Within PBEsol, PdNiCu$_{4}$ (#123) is found to have an electron-phonon resistivity at 300 K of 2.8 μΩ cm.
TiIr$_{7}$ (#225) was studied in PBEsol, where its electron-phonon resistivity at 300 K equals 7.9 μΩ cm.